DFT results

formula  symmetry  system  theory  (3+/2+) thermodynamic transition level above the valence band edge [eV]  (3+/2+) thermodynamic transition level below the conduction band edge [eV]
Sr3Sc2O6  I4/mmm  Sc interstitial (Sc_{i})  DD-RSH-CAM  3.97  1.55